First-principles data

MoW₅Ta₂N₈ (P1), neutral W vacancy (site 2 of 5), 32-atom supercell | DFT (PBEsol) | density of states within about 0.4 eV of the Fermi level: 0.362 states/eV per atom
VWTa₂S₈ (Pmm2), neutral Ta vacancy (site 2 of 2), 24-atom host supercell, chemical potentials taken from the elemental phases | rVV10 | formation energy: 4.92 eV